DFT results

An O atom (bonded to 1 Ga and 2 Zn at 1.86 to 1.92 Å) in amorphous Ga-Zn-O with Ga:Zn = 1:1 (no defects, quench #5) was studied in LAK on r²SCAN geometries (remark: such values missed their lab check; a learned potential made the glass), where its C_Q (e²qQ/h) of ¹⁷O equals 4.39 MHz. Pb on In's site in ZnInGaO4 (R3m) (ordered model, charge +1, no free-carrier scattering, 1e20 defects/cm³) was studied in HSE06 (partly with r²SCAN force constants) + T-matrix and Boltzmann transport (remark: the same calculation in r2SCAN missed its lab check on dopants that give free carriers; the real, disordered material conducts heat much less well), where its average inverse relaxation time for phonon-defect scattering at 0.5 THz (mass term only) equals 0.010 ns⁻¹, its average inverse relaxation time for phonon-defect scattering at 1 THz (mass term only) equals 0.18 ns⁻¹, its average inverse relaxation time for phonon-defect scattering at 1.5 THz (mass term only) equals 1.3 ns⁻¹, its average inverse relaxation time for phonon-defect scattering at 2 THz (mass term only) equals 13 ns⁻¹, its average inverse relaxation time for phonon-defect scattering at 3 THz (mass term only) equals 20 ns⁻¹ and its average inverse relaxation time for phonon-defect scattering at 4 THz (mass term only) equals 36 ns⁻¹.